According to PBEsol, CsRbNaScF6 [P4/nmm] (remark: doubtful) has a reciprocal of the direction-averaged inverse hole effective mass of 5.491 m_0.